First-principles data

Compound & Space group & System & Method & Remark & Lattice thermal conductivity κL at 300 K for a boundary mean free path of 20 nm [W/(m·K)] & Lattice thermal conductivity κL at 300 K for a boundary mean free path of 100 nm [W/(m·K)] & Lattice thermal conductivity κL at 300 K for a boundary mean free path of 1000 nm [W/(m·K)] \\
\hline
4H-carborundum & P6_3mc, No. 186 & Mn_i, 4H polytype, charge +1, no free-carrier scattering, 1e20 defects/cm³, averaged over directions & PBEsol (partly with r2SCAN force constants) + T-matrix and Boltzmann transport & the same calculation in r2SCAN missed its lab check on dopants that give free carriers; the defect's scattering is probably a little low & 24.0 & 52.0 & 104 \\